Computed values

[r2SCAN with spin–orbit coupling] CrPbNaCl6 (space group #163): MAE = -0.020 meV per magnetic atom